| crystal | space group | system | method | remark | top optical phonon [cm-1] |
|---|---|---|---|---|---|
| trigonal Nb4V2CN | P-3m1 | - | MACE-MPA-0 (machine-learned potential) | without LO-TO splitting | 526 |
| monoclinic ScO2 | C2/m | +3% axial strain in the [100] direction | BLYP | without LO-TO splitting | 825 |
| InGa3Sb3As | Pmm2 | +1.5% uniaxial strain along [100], other dimensions held | PBEsol | without LO-TO splitting | 229 |
| rhombohedral Hf2TaTi3N6 | R32 | - | SevenNet-l3i5 (machine-learned potential) | without LO-TO splitting | 661 |
| Ti2CuIn | P4/mmm | - | PBEsol | without LO-TO splitting | 293 |
| orthorhombic LaYCo | Immm | +0.8% axial strain in the [100] direction | PBEsol | without LO-TO splitting | 187 |
| CuGa3Bi2Se2 | P-4m2 | - | PBEsol | without LO-TO splitting | 214 |
| trigonal VMn3Ge2C2 | P3m1 | - | PET-OMat-S (machine-learned potential) | without LO-TO splitting | 636 |
| Zr3IrCu2Zn3 | P-62m | - | PBEsol | without LO-TO splitting | 233 |
| tetragonal ordered Ba0.8Sr0.2O | I4/m | sheared by +2.25% between the [110] and [001] axes | PBEsol | without LO-TO splitting | 301 |
| orthorhombic LaGaO3 | - | - | r²SCAN | without LO-TO splitting | 708 |
| In4BiSb3 | P-43m | +2.4% uniaxial strain along [001], other dimensions held | r²SCAN | without LO-TO splitting | 162 |